Relaxed structures from a DFT study of a free-standing 0.65 nm diameter [0001] nanowire of TaSi2 (P6222); 15 atoms per repeat

They can include metastable forms, forms that only their symmetry keeps from distorting, and reference structures, such as a clean host or a free molecule. Many lattices were held, and may come from another functional.

A wire (10 Si and 5 Ta atoms), relaxed in PBEsol:
15
Lattice="6.5561 0 0 0 16.7 0 0 -8.35 14.4626" pbc="T F F"
Si 3.562 3.963 4.275
Si 1.415 3.967 5.188
Si 3.141 6.104 5.47
Si 3.223 1.995 5.786
Ta 5.584 4.01 5.819
Si 5.044 6.39 7.004
Ta 0.955 5.73 7.08
Ta 3.23 4.164 7.231
Ta 0.991 2.598 7.385
Si 5.065 1.933 7.46
Ta 5.579 4.299 8.648
Si 3.172 6.373 8.628
Si 3.196 2.273 9.036
Si 1.412 4.369 9.274
Si 3.558 4.455 10.185

A wire (10 Si and 5 Ta atoms), relaxed in PBEsol:
15
Lattice="6.5561 0 0 0 16.7 0 0 -8.35 14.4626" pbc="T F F"
Si 3.557 4.405 4.439
Si 1.467 3.687 5.162
Si 3 6.48 5.636
Ta 5.599 3.725 5.783
Si 3.278 1.96 5.954
Si 5.089 6.21 6.618
Ta 0.958 5.655 6.897
Ta 3.278 4.175 7.232
Ta 0.957 2.696 7.567
Si 5.089 2.141 7.845
Si 3.278 6.391 8.509
Ta 5.599 4.626 8.68
Si 2.999 1.869 8.825
Si 1.467 4.663 9.301
Si 3.556 3.943 10.023

A wire (10 Si and 5 Ta atoms), relaxed in r2SCAN:
15
Lattice="6.5561 0 0 0 16.7 0 0 -8.35 14.4626" pbc="T F F"
Si 3.54 3.913 4.277
Si 1.406 3.988 5.191
Si 3.194 6.088 5.446
Si 3.203 1.974 5.808
Ta 5.576 4.041 5.798
Si 5.057 6.408 7.03
Ta 0.969 5.755 7.088
Ta 3.227 4.172 7.232
Si 5.06 1.938 7.433
Ta 0.976 2.59 7.375
Si 3.191 6.38 8.641
Ta 5.577 4.3 8.665
Si 3.205 2.268 9.029
Si 1.407 4.357 9.272
Si 3.54 4.454 10.184
